Computed values

Task: estimate the r2SCAN meta-GGA result for Ti3MoAl2 (P-3m1).
Answer: shear modulus 75.6 GPa, elastic modulus 193 GPa, lateral contraction ratio ν 0.28, density ρ 5.10 g/cm³, hydrostatic bulk modulus 146 GPa and A^U 0.88

Q: What does r2SCAN+rVV10 give for rhombohedral Bi2 In2 Pd3 (R3̄m)?
A: The shear modulus is 21.6 GPa, the elastic modulus is 58.0 GPa, the lateral contraction ratio ν is 0.34, the density ρ is 10.6 g/cm³, the hydrostatic bulk modulus is 51.7 GPa and the A^U is 0.97.

Experiment gives BaAl2O4 (P63) a density of 3.99 g/cm³.
Task: estimate the r2SCAN meta-GGA result for orthorhombic barium monoaluminate (BaAl₂O₄) (Pnma).
Answer: shear modulus 60.8 GPa, elastic modulus 158 GPa, lateral contraction ratio ν 0.30, density ρ 5.15 g/cm³, hydrostatic bulk modulus 127 GPa and A^U 2.9

Task: estimate the r2SCAN meta-GGA result for tetragonal Au2 La2 Sn1 (P4/mbm).
Answer: shear modulus 25.1 GPa, elastic modulus 67.7 GPa, lateral contraction ratio ν 0.35, density ρ 9.83 g/cm³, hydrostatic bulk modulus 74.1 GPa and A^U 0.24

Task: estimate the r2SCAN+U result for orthorhombic Mn1 O6 Pd3 (Cmmm).
Answer: shear modulus 68.2 GPa, elastic modulus 184 GPa, lateral contraction ratio ν 0.35, density ρ 6.99 g/cm³, hydrostatic bulk modulus 197 GPa and A^U 1.2

Task: estimate the r2SCAN meta-GGA result for orthorhombic Cu2 In9 La3 (Immm).
Answer: shear modulus 31.9 GPa, elastic modulus 81.7 GPa, lateral contraction ratio ν 0.28, density ρ 7.55 g/cm³, hydrostatic bulk modulus 62.2 GPa and A^U 0.34

Q: What does r2SCAN+rVV10 give for SbH3SO4F6 (P-1)?
A: The shear modulus is 9.0 GPa, the elastic modulus is 22.6 GPa, the lateral contraction ratio ν is 0.25, the density ρ is 3.22 g/cm³, the hydrostatic bulk modulus is 15.1 GPa and the A^U is 2.3.

Task: estimate the r2SCAN+rVV10 result for hexagonal C1 La3 Sb1 (P6₃/mmc).
Answer: shear modulus 26.7 GPa, elastic modulus 67.9 GPa, lateral contraction ratio ν 0.27, density ρ 6.77 g/cm³, hydrostatic bulk modulus 48.9 GPa and A^U 0.35

Q: What does r2SCAN+U give for rhombohedral Cr1 Cu1 F6 (R3̄)?
A: The shear modulus is 49.1 GPa, the elastic modulus is 114 GPa, the lateral contraction ratio ν is 0.16, the density ρ is 4.31 g/cm³, the hydrostatic bulk modulus is 51.9 GPa and the A^U is 2.3.

Task: estimate the r2SCAN meta-GGA result for cubic Co7 Pd1 (Fm3̄m).
Answer: shear modulus 89.5 GPa, elastic modulus 234 GPa, lateral contraction ratio ν 0.31, density ρ 9.40 g/cm³, hydrostatic bulk modulus 202 GPa and A^U 1.8

In experiments on ScTe (hexagonal, P63/mmc), the density is 5.65 g/cm³ (298 K).
Q: What does r2SCAN+rVV10 give for tetragonal scandium monotelluride (ScTe) (P4/nmm)?
A: The shear modulus is 34.4 GPa, the elastic modulus is 86.6 GPa, the lateral contraction ratio ν is 0.26, the density ρ is 5.71 g/cm³, the hydrostatic bulk modulus is 56.2 GPa and the A^U is 1.4.

Task: estimate the r2SCAN+rVV10 result for hexagonal Au3 Bi3 Sr1 (P6₃/m).
Answer: shear modulus 17.1 GPa, elastic modulus 46.5 GPa, lateral contraction ratio ν 0.36, density ρ 11.5 g/cm³, hydrostatic bulk modulus 53.3 GPa and A^U 0.45

Task: estimate the r2SCAN meta-GGA result for tetragonal As1 Ni4 P3 Y2 (P4̄m2).
Answer: shear modulus 63.8 GPa, elastic modulus 168 GPa, lateral contraction ratio ν 0.31, density ρ 6.61 g/cm³, hydrostatic bulk modulus 149 GPa and A^U 0.25

Task: estimate the r2SCAN meta-GGA result for tetragonal Cr3 V1 W2 (P4/mmm).
Answer: shear modulus 115 GPa, elastic modulus 297 GPa, lateral contraction ratio ν 0.28, density ρ 11.9 g/cm³, hydrostatic bulk modulus 229 GPa and A^U 0.49

Q: What does r2SCAN meta-GGA give for orthorhombic Fe1 Ru3 V4 (Pmmm)?
A: The shear modulus is 87.6 GPa, the elastic modulus is 233 GPa, the lateral contraction ratio ν is 0.33, the density ρ is 8.88 g/cm³, the hydrostatic bulk modulus is 226 GPa and the A^U is 0.25.

Q: What does r2SCAN meta-GGA give for cubic La4 Pb3 (I4̄3d)?
A: The shear modulus is 26.9 GPa, the elastic modulus is 67.6 GPa, the lateral contraction ratio ν is 0.26, the density ρ is 7.98 g/cm³, the hydrostatic bulk modulus is 46.5 GPa and the A^U is 0.26.

Task: estimate the r2SCAN meta-GGA result for tetragonal Al5 Nb1 Ni2 (I4/mmm).
Answer: shear modulus 97.7 GPa, elastic modulus 240 GPa, lateral contraction ratio ν 0.23, density ρ 5.19 g/cm³, hydrostatic bulk modulus 149 GPa and A^U 0.14

Task: estimate the r2SCAN meta-GGA result for orthorhombic Cu1 Mn3 Pd4 (Fmmm).
Answer: shear modulus 65.6 GPa, elastic modulus 172 GPa, lateral contraction ratio ν 0.31, density ρ 9.45 g/cm³, hydrostatic bulk modulus 148 GPa and A^U 1.1

Task: estimate the r2SCAN meta-GGA result for MgRh2 (P63/mmc).
Answer: shear modulus 57.5 GPa, elastic modulus 155 GPa, lateral contraction ratio ν 0.35, density ρ 8.12 g/cm³, hydrostatic bulk modulus 169 GPa and A^U 1.1

Task: estimate the r2SCAN meta-GGA result for tetragonal Al1 Pt3 Si4 Sr2 (P4̄m2).
Answer: shear modulus 50.1 GPa, elastic modulus 132 GPa, lateral contraction ratio ν 0.31, density ρ 8.09 g/cm³, hydrostatic bulk modulus 117 GPa and A^U 0.29

Q: What does r2SCAN meta-GGA give for TiRh5P (P4/mmm)?
A: The shear modulus is 117 GPa, the elastic modulus is 304 GPa, the lateral contraction ratio ν is 0.30, the density ρ is 10.1 g/cm³, the hydrostatic bulk modulus is 248 GPa and the A^U is 0.28.

Task: estimate the r2SCAN meta-GGA result for rhombohedral Ca1 Mg2 Pd4 Sc1 (R3̄m).
Answer: shear modulus 25.3 GPa, elastic modulus 68.5 GPa, lateral contraction ratio ν 0.35, density ρ 6.49 g/cm³, hydrostatic bulk modulus 72.6 GPa and A^U 1.2

Q: What does r2SCAN meta-GGA give for tetragonal Au4 Ba2 Mg1 Si3 (P4̄m2)?
A: The shear modulus is 34.1 GPa, the elastic modulus is 89.3 GPa, the lateral contraction ratio ν is 0.31, the density ρ is 8.88 g/cm³, the hydrostatic bulk modulus is 78.0 GPa and the A^U is 0.37.

Task: estimate the r2SCAN meta-GGA result for orthorhombic Ba1 In5 Pt2 (Immm).
Answer: shear modulus 33.9 GPa, elastic modulus 87.3 GPa, lateral contraction ratio ν 0.29, density ρ 9.34 g/cm³, hydrostatic bulk modulus 66.4 GPa and A^U 0.21